{"formula": "wurtzite aluminum nitride", "case": "hafnium–hafnium complex (Hf(Al)–Hf(Al)), charge state +1, total spin 1/2, point group approx. Cs", "xc": "HSE06 hybrid DFT", "net spin on all the Al atoms [electrons]": 0.15, "net spin on all the Hf atoms [electrons]": 0.55, "net spin on all the N atoms [electrons]": 0.30}